MACE-MPA-0 (machine-learned potential) run on SrTiO₂ in R3m, no. 160 (remark: without LO-TO splitting) finished: top zone-centre optical mode = 477 cm⁻¹